Simulation summary

O vacancy close to the o-HfO₂(100)/a-SiO₂ heterointerface, at a depth of 0.6 Å in amorphous SiO₂ from interface 1, with 1 Hf and 1 Si nearest neighbors by HISS (remark: one site in one model; shallow levels aren't counted; the carrier is trapped on other atoms nearby) -> stable charge state with the Fermi level at the VBM of orthorhombic HfO₂ 2 e, stable charge state with the Fermi level at the CBM of orthorhombic HfO₂ -2 e